First-principles data

Calculations on the gas-phase ligand exchange NbH3Cp2 + AlCl3 → NbH3CpCl + AlCpCl2 with ωB97X-D3(BJ) yield a newly formed Nb–Cl bond distance in product 1 of 2.30 angstrom, a Mayer bond index for the Nb-Cl bond formed in the first product of 1.00, a partial atomic charge (Hirshfeld) on Nb in product 1 of 0.51 e, a new Al–C bond length in the second product of 2.19 angstrom, a Mayer bond index for the Al-C bond formed in the second product of 2.18 and a Hirshfeld atomic charge of Al in the second reaction product of 0.46 e.
Calculations on a gas-phase ligand-exchange intermediate (reactants NbHCl4 + BH3, products NbH2Cl3 + BH2Cl) (singlet state, after bond formation but before bond cleavage) with ωB97X-D3(BJ) yield a Nb-Cl bond length (bond that breaks during the reaction) of 2.58 angstrom, a MBO of the Nb–Cl bond that breaks in the reaction of 0.48, a B-H bond length (bond that breaks during the reaction) of 1.28 angstrom, a MBO of the B–H bond that breaks in the reaction of 0.61, a Nb-H bond distance (bond that forms during the reaction) of 1.95 angstrom and a Mayer bond order of the new Nb–H bond made by the reaction of 0.33.